Simulation summary

When ordered W$_{0.75}$Mo$_{0.25}$Se$_{1.75}$Te$_{0.25}$ (No. 156) is calculated with rev-vdW-DF2, the calculated widest band gap in the vicinity of the Fermi level is 0.728 eV and the calculated energy separation between the highest filled and lowest empty states is 0.728 eV.
We ran HSE06 hybrid DFT on BaSrZrSnO$_6$ (No. 216) and found that its calculated energy gap is 6.31 eV.
We ran r2SCAN meta-GGA on the (001) surface of anatase HfO2 (I41/amd) (5.2 Å film) and found that its conduction band minimum below the vacuum level is 1.73 eV. In experiments on HfO2 (phase not stated), the electron affinity is 2.7 eV.
When a neutral Zn-on-Cd antisite in CdZn3S4 (P-43m) (32-atom cell) is calculated with DFT (PBE), the average nearest-neighbor outward relaxation at the defect site is -0.154 angstrom and the maximum host-atom displacement is 0.154 angstrom.
We ran HSE06 hybrid DFT on I at the Se position (site 4 of 4) in a sheet of BiSb$_3$Se$_4$Te$_2$ (1 in 8) (remark: doubtful) and found that its net magnetic moment of the simulation cell (spin only) is 0.000 μB and its highest spin moment of any atom is 0.000 μB.
When a neutral B vacancy defect (site 4 of 5) in Al$_3$B$_5$N$_8$ (No. 8) (32-atom cell, from the pure elements) is calculated with r2SCAN meta-GGA (remark: doubtful), the formation enthalpy is 7.26 eV.
When CsHClF (010) (No. 46) (6.9 Å film) is calculated with DFT (PBEsol), the ionisation energy is 6.77 eV.
We ran PBE+D3(BJ) on a sheet of ZrTiTe4 (P2/m) (1 layer) and found that its energy of cleavage is 0.61 J/m2.